Simulation summary

compound & symmetry & functional & result & observed \\
\hline
orthorhombic BiHfTaO$_{6}$ & Pna2$_{1}$ & DFT-PBEsol & crystal density 9.40 g/cm³ & - \\
rhombohedral Sr$_{4}$Ni$_{2}$V$_{2}$O$_{11}$ & R$\bar{3}$m & DFT-r2SCAN & crystal density 4.97 g/cm³; E$_{hull}$ (compound itself excluded from the hull) 45 meV per atom; cohesive energy 5.66 eV atom⁻¹ & - \\
Ca2CoRu3B4 & P-4m2 & DFT-r2SCAN & crystal density 5.43 g/cm³; cohesive energy 5.63 eV atom⁻¹; density of states at the Fermi level 0.33 per eV per atom & - \\
LaInS3 & Pnma & DFT-PBE & crystal density 5.20 g/cm³; cohesive energy 4.51 eV atom⁻¹ & LaInS3 (orthorhombic, Pbam): density = 4.58 g/cm³ (X-ray density) \\
TlBC4N4 & I41/a & DFT-r2SCAN & crystal density 2.98 g/cm³; E$_{hull}$ (compound itself excluded from the hull) 487 meV per atom; cohesive energy 5.58 eV atom⁻¹ & density = 2.895 g/cm³ (tetragonal, calculated from X-ray cell) \\
monoclinic ordered AtI$_{0.5}$Cl$_{0.5}$ & Pm & r2SCAN+rVV10 & crystal density 5.90 g/cm³ & - \\
orthorhombic Y$_{2}$AlGe$_{2}$ & Immm & DFT-r2SCAN & crystal density 5.45 g/cm³; E$_{hull}$ (compound itself excluded from the hull) 5 meV per atom; cohesive energy 4.74 eV atom⁻¹; density of states at the Fermi level 0.50 per eV per atom & - \\
hexagonal LiMo$_{2}$N$_{3}$ & P6$_{3}$/mmc & DFT-r2SCAN & crystal density 6.96 g/cm³; cohesive energy 5.30 eV atom⁻¹; density of states at the Fermi level 0.21 per eV per atom & - \\
monoclinic CaGa$_{2}$Se$_{4}$ & Pc & r2SCAN+D3 & crystal density 4.38 g/cm³ & CaGa2Se4 (BaIn2Se4 type, Fddd): density = 4.68 g/cm³ (directly measured density) \\
rhombohedral RbLa$_{2}$AgSe$_{4}$ & R$\bar{3}$m & DFT-r2SCAN & crystal density 5.42 g/cm³; E$_{hull}$ (compound itself excluded from the hull) 44 meV per atom; cohesive energy 4.47 eV atom⁻¹ & - \\
tetragonal ordered Mg$_{0.75}$Zn$_{0.25}$Pt & P4/mmm & DFT-PBEsol & crystal density 12.76 g/cm³; density of states at the Fermi level 0.25 per eV per atom & - \\
tetragonal LaSnTe & I4/mmm & DFT-PBE & crystal density 6.74 g/cm³; cohesive energy 4.36 eV atom⁻¹; density of states at the Fermi level 0.78 per eV per atom & - \\
SmAl2Ge2 & P-3m1 & DFT-r2SCAN & crystal density 5.47 g/cm³; E$_{hull}$ (compound itself excluded from the hull) -57 meV per atom; density of states at the Fermi level 0.32 per eV per atom & - \\
tetragonal Ta$_{2}$O$_{3}$I$_{4}$ & I4$_{1}$ & DFT-r2SCAN & crystal density 5.43 g/cm³; E$_{hull}$ (compound itself excluded from the hull) 42 meV per atom; cohesive energy 4.98 eV atom⁻¹ & - \\
monoclinic OH$_{2}$I$_{3}$Cl & P2$_{1}$ & r2SCAN+D4 & crystal density 3.73 g/cm³ & - \\
LaTaSiO6 & C2221 & DFT-PBE & crystal density 5.72 g/cm³; E$_{hull}$ (compound itself excluded from the hull) 42 meV per atom; cohesive energy 7.01 eV atom⁻¹ & - \\
KEuTiO4 & P4/nmm & DFT-r2SCAN & crystal density 5.27 g/cm³; cohesive energy 5.73 eV atom⁻¹ & - \\
orthorhombic Ta$_{2}$CrCo$_{3}$Sb$_{3}$ & Imm2 & DFT-PBE & crystal density 10.07 g/cm³; E$_{hull}$ (compound itself excluded from the hull) 11 meV per atom; cohesive energy 5.02 eV atom⁻¹; density of states at the Fermi level 0.49 per eV per atom & - \\
cubic YRh$_{2}$ & Fd$\bar{3}$m & DFT-PBE & crystal density 9.11 g/cm³; E$_{hull}$ (compound itself excluded from the hull) -84 meV per atom; cohesive energy 5.95 eV atom⁻¹; density of states at the Fermi level 0.51 per eV per atom & - \\
monoclinic KTlCl$_{4}$ & P2$_{1}$/c & DFT-r2SCAN & crystal density 3.47 g/cm³; E$_{hull}$ (compound itself excluded from the hull) 33 meV per atom; cohesive energy 2.69 eV atom⁻¹ & - \\
Lu3NiOs5 & P-3m1 & DFT-PBE & crystal density 16.49 g/cm³; E$_{hull}$ (compound itself excluded from the hull) 21 meV per atom; cohesive energy 6.94 eV atom⁻¹; density of states at the Fermi level 0.77 per eV per atom & - \\
rhombohedral MgCN$_{2}$ & R$\bar{3}$m & DFT-r2SCAN & crystal density 2.47 g/cm³; E$_{hull}$ (compound itself excluded from the hull) -317 meV per atom; cohesive energy 5.48 eV atom⁻¹ & - \\
EuGd2O4 & Cmcm & DFT-PBE & crystal density 8.16 g/cm³; E$_{hull}$ (compound itself excluded from the hull) 54 meV per atom; cohesive energy 6.33 eV atom⁻¹; density of states at the Fermi level 0.31 per eV per atom & - \\
trigonal Cu$_{3}$PtTe$_{2}$I$_{3}$ & P3m1 & r2SCAN+rVV10 & crystal density 7.07 g/cm³; E$_{hull}$ (compound itself excluded from the hull) 18 meV per atom; cohesive energy 3.35 eV atom⁻¹ & - \\
orthorhombic RaCu$_{2}$O$_{4}$ & Cmmm & DFT-r2SCAN & crystal density 5.72 g/cm³; cohesive energy 4.31 eV atom⁻¹ & - \\
Sr2CoO3F & P-1 & DFT-r2SCAN & crystal density 5.22 g/cm³; E$_{hull}$ (compound itself excluded from the hull) 20 meV per atom; cohesive energy 5.22 eV atom⁻¹ & - \\
Lu$_2$PbCaO$_5$ & #11 & DFT-r2SCAN & crystal density 8.58 g/cm³; cohesive energy 6.14 eV atom⁻¹ & - \\
orthorhombic K$_{2}$MgPdF$_{6}$ & Pmma & DFT-r2SCAN & crystal density 3.80 g/cm³; E$_{hull}$ (compound itself excluded from the hull) 16 meV per atom; cohesive energy 4.11 eV atom⁻¹ & - \\
tetragonal ZnMnF$_{4}$ & I4$_{1}$md & r2SCAN+U+rVV10 & crystal density 4.45 g/cm³; E$_{hull}$ (compound itself excluded from the hull) 7 meV per atom & - \\
hexagonal Ta$_{2}$O$_{5}$ & P6/mmm & DFT-r2SCAN & crystal density 5.06 g/cm³; E$_{hull}$ (compound itself excluded from the hull) 136 meV per atom; cohesive energy 7.26 eV atom⁻¹ & Ta2O5 (phase not stated): density = 8.2 g/cm³ (given as specific gravity), cohesive energy = 7.16 eV per atom (atomization enthalpy at 298 K, from measured heats, thermochemical cycle) \\
cubic Ca$_{2}$FeTaO$_{6}$ & Fm$\bar{3}$m & r2SCAN+U & crystal density 5.65 g/cm³ & - \\
trigonal VSiF$_{6}$ & P312 & r2SCAN+U & crystal density 3.68 g/cm³; E$_{hull}$ (compound itself excluded from the hull) 23 meV per atom & - \\